Calculated properties

Calculations on aragonite (calcium carbonate) with r2SCAN+SOC yield an energy separation of the spin-split valence bands of 0.00 meV, a coefficient α of the SOC-induced valence-band spin splitting of 0.00 eV Å, a SOC-induced conduction-band spin splitting of 0.00 meV and a spin-splitting parameter α of the conduction band of 0.00 eV Å.